Calculated properties

When a Si atom (in H8NSi3; bonded to 2 H and N, and to O of the surface; Si-N 1.80 Å, Si-surface O 1.60 Å) of reacted trisilylamine (split into H8NSi3 (on O and Zn) and H (on Zn)) on hydroxylated wz-ZnO(0001) (5.6 μ-OH nm⁻²) (adsorption density 0.92 nm⁻²) is calculated with HSE06 ΔSCF on r2SCAN+rVV10 geometries (remark: not checked against measurements; the slab has an unscreened polarization field; other products may be lower), the Si 2p3/2 core-level shift (CLS) referenced to Si coordinated by 3 H and N in gas-phase SiH3(NSi2H6) is -2.69 eV.